* ordered Cd0.25Mg0.75F2 (C2/m), point defect O_{F} (site 3 of 3), 6.25% O substitution: DFT-PBEsol total magnetization of the cell 1 μ_B, maximum local spin moment 0.720 μ_B
* barium lanthanum tantalum oxide (Ba2LaTaO6) (R-3), point defect W_{Ta}, 1/4 substitution: WC (remark: doubtful) total magnetization of the cell 0.500 μ_B, maximum local spin moment 0.245 μ_B
* Si2GeSn (P-4m2), Mg substituting for Sn, under +2% of biaxial strain in the (001) plane, 25% Mg: revPBE (remark: doubtful: a missing or small moment may come from starting with too little spin, or none) total magnetization of the cell 0.000 μ_B, maximum local spin moment 0.000 μ_B
* ordered MoSe0.25Te1.75 (P3m1), point defect Mo_{Te}[0] (site 5 of 7), 36 atoms per supercell: rev-vdW-DF2 (remark: doubtful: the moment doesn't fit the electron count, so bands are partly filled on this k-mesh) total magnetization of the cell 0.620 μ_B, maximum local spin moment 0.250 μ_B